We ran r2SCAN+rVV10 on In2TeS4 (space group Pnna, orthorhombic) and found that its calculated band-gap energy is 1.41 eV.
When NdTlTe2 (space group R-3m, rhombohedral) is calculated with HSE06 (remark: 4f levels left out), the calculated band-gap energy is 0.93 eV.